Compound & System & Method & Remark & ΔE_B(As 3d) relative to the perfect crystal [eV] \\
\hline
zinc blende gallium monoarsenide & defect pair of a Ga vacancy and a H interstitial defect, charge -2, atom: As with 3 Ga at 2.41 to 2.42 Å, 2.2 Å from the defect & PBEsol ΔSCF on r²SCAN geometries & such values missed their lab check; one k-point can split like atoms by about 0.3 eV & -1.02 \\